First-principles data

crystal	symmetry	functional	magnetic moment per atom [Bohr magnetons per atom]
MgAl2SiAs4	I-42m	r2SCAN+rVV10	0.00
Ru1 Si1 V1	Pnma	PBE	0.00
KLuO2	R-3m	HSE06	0.00
LiSbS2	C2/c	vdW-DF-cx	0.00
Co1 F5 Li3	P2$_1$	HSE06	0.00
Bi1 Na1 O3	Pnma	r²SCAN	0.00
As1 B3 P2	R3m	PBE0	0.00
O5 Sn1 Ti2	Pmmn	r²SCAN	0.00
Li3H2	R-3m	vdW-DF-cx	0.00
Ca1 O4 Ti2	C2/m	r2SCAN+rVV10	0.00
C1 F4 N2 Sr3	Cmmm	r²SCAN	0.00
Ba1 P2 Zn2	P-3m1	r²SCAN	0.00
Bi1 Pa2 Pd2	P4/mbm	r2SCAN+rVV10	0.00
C4 O5 Ti1	P1	r2SCAN+rVV10	0.00
chalcopyrite NaPN$_2$	I-42d	HSE06	0.00
Lu2SnC	P63/mmc	r2SCAN+rVV10	0.00